According to DFT (r2SCAN), the BeAlSiO5H(001) surface (#14) (top layer H, then half a layer of O, BeO (out of BeSiO2), half a layer of Al, SiO (out of BeSiO2), half a layer of O, O and H) has a surface energy of 1.89 J/m².